Simulation summary

ClMg2O4P (Pna21) by r2SCAN meta-GGA (remark: without LO-TO splitting) -> top zone-centre optical mode 1121 1/cm
BiFO4S (Pnma) by r2SCAN meta-GGA (remark: has imaginary modes; without LO-TO splitting) -> top zone-centre optical mode 1246 1/cm
alpha-Cs2MoO4 by r2SCAN meta-GGA (remark: without LO-TO splitting) -> top zone-centre optical mode 907 1/cm
CoIn8Y2 (P4/mmm) by r2SCAN meta-GGA (remark: without LO-TO splitting) -> top zone-centre optical mode 194 1/cm
Cr4MgMnSe8 (F-43m) by r2SCAN meta-GGA (remark: without LO-TO splitting) -> top zone-centre optical mode 295 1/cm
La7Rh3 (P63mc) by r2SCAN meta-GGA (remark: without LO-TO splitting) -> top zone-centre optical mode 132 1/cm
Cd2PSb3Sn2 (C2) by r2SCAN+rVV10 (remark: without LO-TO splitting) -> top zone-centre optical mode 309 1/cm
full-Heusler LuPd2Sn by r2SCAN meta-GGA (remark: without LO-TO splitting) -> top zone-centre optical mode 135 1/cm
BNiO3 (R-3c) by r2SCAN+U (remark: has imaginary modes; without LO-TO splitting) -> top zone-centre optical mode 1210 1/cm
Ba2O8P2Sr (R-3m) by r2SCAN meta-GGA (remark: without LO-TO splitting) -> top zone-centre optical mode 1069 1/cm
Cl8K2Mg3 (C2/m) by r2SCAN+rVV10 (remark: without LO-TO splitting) -> top zone-centre optical mode 337 1/cm
B4Ga8O18 (Cm) by r2SCAN meta-GGA (remark: without LO-TO splitting) -> top zone-centre optical mode 1380 1/cm